Simulation summary

HfTa2B4 (Immm) / r2SCAN meta-GGA / EFG Vzz (Hf) 7.24 ×10²¹ V/m² / hafnium electric field gradient (EFG) asymmetry parameter 0.00 / magnitude of CQ(Hf) 590 MHz / frequency of the uppermost Hf NQR line 126 MHz / EFG Vzz (Ta) 9.64 ×10²¹ V/m² / tantalum electric field gradient (EFG) asymmetry parameter 0.09